When I-4 Ti3Ge(100) on Pmc21 AlInN2(010) [wurtzite (10-10)] is calculated with r2SCAN+rVV10, the shortest interatomic distance across the interface is 1.85 Å and the interfacial dipole energy is -0.28 eV.

We ran r2SCAN+rVV10 on a cubic SrTiO3 (100)/cubic CdS (100) stack and found that its shortest interatomic distance across the interface is 2.91 Å.

We ran r2SCAN+rVV10 on a delafossite PtCoO2 (0001)/ε-GaSe (0001) stack and found that its shortest interatomic distance across the interface is 2.38 Å and its interfacial dipole energy is 0.71 eV.

When a hexagonal Nb4AlC3 (0001)/cubic BN (110) stack is calculated with r2SCAN+rVV10, the shortest interatomic distance across the interface is 2.14 Å and the interfacial dipole energy is -0.56 eV.